| crystal | space group | theory | result |
|---|---|---|---|
| B2Fe5P | I4/mcm, tetragonal | PBEsol | 300 K current-weighted mean free path of conduction electrons 2.9 nm; spin polarisation of the current towards the majority spin 23 % |
| D03-ordered CoFe3 | - | PBEsol | 300 K current-weighted mean free path of conduction electrons 23 nm; spin polarisation of the current towards the majority spin 75 % |
| 2H-AgNiO2 | P63/mmc, hexagonal | PBEsol | 300 K current-weighted mean free path of conduction electrons 1.6 nm; spin polarisation of the current towards the majority spin 0.0 % |
| Gd2BiO2 | I4/mmm | PBEsol | 300 K current-weighted mean free path of conduction electrons 5.1 nm; magnitude of the current spin polarization 0.0 % |
| Mn2FeB2 | P4/mbm | PBEsol | 300 K current-weighted mean free path of conduction electrons 3.2 nm; spin polarisation of the current towards the majority spin -2 % |
| full-Heusler Co2SnTi | - | PBEsol | 300 K current-weighted mean free path of conduction electrons 7.8 nm; spin polarisation of the current towards the majority spin 100 % |
| MnRh4 | I4/m, tetragonal | PBEsol | 300 K current-weighted mean free path of conduction electrons 3.9 nm; magnitude of the current spin polarization 0.0 % |
| GeMgMn | P4/nmm, tetragonal | PBEsol | 300 K current-weighted mean free path of conduction electrons 3.4 nm; magnitude of the current spin polarization 0.0 % |
| perovskite CaFeO3 | Pnma, orthorhombic | PBEsol | 300 K current-weighted mean free path of conduction electrons 5.0 nm; spin polarisation of the current towards the majority spin -33 % |
| Ni3Pt | I4/mmm, tetragonal | PBEsol | 300 K current-weighted mean free path of conduction electrons 35 nm; spin polarisation of the current towards the majority spin 66 % |
| Fe8Ir | I4/mmm, tetragonal | PBEsol | 300 K current-weighted mean free path of conduction electrons 7.5 nm; spin polarisation of the current towards the majority spin 30 % |
| Fe2Si | P-3m1 | PBEsol | 300 K current-weighted mean free path of conduction electrons 8.3 nm; magnitude of the current spin polarization 0.0 % |
| L10 NiPt | - | PBEsol | 300 K current-weighted mean free path of conduction electrons 24 nm; spin polarisation of the current towards the majority spin 56 % |
| L12 FeNi3 | Pm-3m, cubic | PBEsol | 300 K current-weighted mean free path of conduction electrons 66 nm; spin polarisation of the current towards the majority spin 92 % |
| Ni2MnGa | I4/mmm | PBEsol | 300 K current-weighted mean free path of conduction electrons 16 nm; spin polarisation of the current towards the majority spin 73 % |
| CoRu3 | P-6m2, hexagonal | PBEsol | 300 K current-weighted mean free path of conduction electrons 6.4 nm; spin polarisation of the current towards the majority spin -2 % |
| Fe5Rh3 | Im-3m, cubic | PBEsol | 300 K current-weighted mean free path of conduction electrons 51 nm; spin polarisation of the current towards the majority spin 90 % |
| Nb4S8V | P63/mmc, hexagonal | PBEsol | 300 K current-weighted mean free path of conduction electrons 7.3 nm; spin polarisation of the current towards the majority spin -43 % |